## α-SrSi₂, (001) surface plane, 6.5-Å-thick slab
r²SCAN+D4 results
workfunction: 3.42 eV

## galena (PbS), (001) surface plane, 5.9-Å-thick slab
vdW-DF-C09 results
CBM depth below vacuum: 2.87 eV
experimental value: PbS (Fm-3m): electron affinity 4.6 eV (300 K)

## WMo5 (P2/m), (100) surface, 8.2 Å film
GGA-PBE results
remark: doubtful: it includes the strain energy of another functional's geometry
specific surface energy: 3.14 J m-2

## As1 Co1 Ni1 Sb1 (P3m1)
SevenNet-l3i5 (machine-learned potential) results
formation energy from the elements: -0.23 eV per atom